{"formula": "Cd3PbSe4", "sg": "Pm-3m, cubic", "case": "on the lattice of Cd3PbS4", "xc": "DFT (LDA)", "near-Fermi-level density of states (DOS, window half-width ≈ 0.2 eV) [states/eV per atom]": 0.145, "VRH shear modulus G [GPa]": 42.72, "Young's modulus (Voigt–Reuss–Hill average) [GPa]": 115.1, "elastic stiffness c11 [GPa]": 256.2, "elastic stiffness c12 [GPa]": 60.99, "elastic stiffness c44 [GPa]": 22.70}
{"formula": "Gd2C", "sg": "R-3m", "xc": "PBEsol+U", "near-Fermi-level density of states (DOS, window half-width ≈ 0.2 eV) [states/eV per atom]": 0.605, "mean carrier speed at the Fermi energy [10⁵ m/s]": 3.042, "spin polarisation of the electronic states near the Fermi level [%]": -0.38, "maximum local spin moment [μ_B]": 7.063}
{"formula": "Cr2Pd2AgAu3", "sg": "Fmmm, orthorhombic", "xc": "BEEF-vdW", "near-Fermi-level density of states (DOS, window half-width ≈ 0.2 eV) [states/eV per atom]": 0.555, "spin polarisation of the electronic states near the Fermi level [%]": 65.78, "maximum local spin moment [μ_B]": 3.754}
{"formula": "Pu4As3P", "sg": "Pm-3m", "xc": "r²SCAN+SOC", "near-Fermi-level density of states (DOS, window half-width ≈ 0.2 eV) [states/eV per atom]": 1.355, "maximum local spin moment [μ_B]": 4.772, "max. abs. orbital moment on a single atom [μ_B]": 1.721}
{"formula": "SrTiH4", "sg": "R-3m, rhombohedral", "case": "at 6 GPa", "xc": "DFT (PBEsol)", "near-Fermi-level density of states (DOS, window half-width ≈ 0.2 eV) [states/eV per atom]": 0.334}
{"formula": "YCoRuGe2", "sg": "I-4m2", "xc": "OFR2", "near-Fermi-level density of states (DOS, window half-width ≈ 0.2 eV) [states/eV per atom]": 0.429}
{"formula": "Ag2Ir5", "sg": "I4/mmm, tetragonal", "xc": "DFT (r2SCAN)", "near-Fermi-level density of states (DOS, window half-width ≈ 0.2 eV) [states/eV per atom]": 0.746}
{"formula": "gallium bismuthide", "sg": "P2/m, monoclinic", "xc": "WC", "near-Fermi-level density of states (DOS, window half-width ≈ 0.2 eV) [states/eV per atom]": 0.483, "mean carrier speed at the Fermi energy [10⁵ m/s]": 10.12}